Computed values

When Al$_3$BGaN$_5$ (Cm) is calculated with PET-OMat-S (machine-learned potential), the lowest optical phonon at the zone centre (negative if imaginary) is -121.1 cm⁻¹. We ran PET-OMAD-S (machine-learned potential) on CMg$_2$NTi$_4$ (P$\bar{3}$m1) and found that its lowest optical phonon at the zone centre (negative if imaginary) is 53.37 cm⁻¹. We ran MACE-MPA-0 (machine-learned potential) on Ge$_2$Mo$_5$V (P$\bar{4}$m2) and found that its lowest optical phonon at the zone centre (negative if imaginary) is 113.4 cm⁻¹. When Br$_2$INa (R$\bar{3}$m) is calculated with PET-OMat-S (machine-learned potential), the lowest optical phonon at the zone centre (negative if imaginary) is 49.42 cm⁻¹. When ScWCr (Imma) is calculated with MACE-MPA-0 (machine-learned potential), the lowest optical phonon at the zone centre (negative if imaginary) is -36.93 cm⁻¹. When Hg$_2$Te$_7$Zn$_5$ (I$\bar{4}$m2) is calculated with PBEsol, the lowest optical phonon at the zone centre (negative if imaginary) is 17.06 cm⁻¹. We ran r²SCAN on Ge$_2$STe (R3m) (+1.5% (0001) biaxial strain) and found that its lowest optical phonon at the zone centre (negative if imaginary) is 57.72 cm⁻¹. We ran PBEsol on CaCu$_4$Sb$_{12}$ (Im$\bar{3}$) and found that its lowest optical phonon at the zone centre (negative if imaginary) is 12.73 cm⁻¹.